First-principles data

With DFT-PBEsol, we obtain for the band of the antisymmetric Si-H stretch of SiH3 bonded to Ge (2 modes per cell) at the reacting site after the step SiH4(g) → SiH3* + H* (at the two atoms of one dimer (bare Si and bare Ge)) on otherwise H-terminated Si(001)-2×1 (2.4 nm² cell) (remark: not checked against measurements; the product may have lower forms) an infrared intensity per cell for polarization perpendicular to the surface of 8.3 km/mol.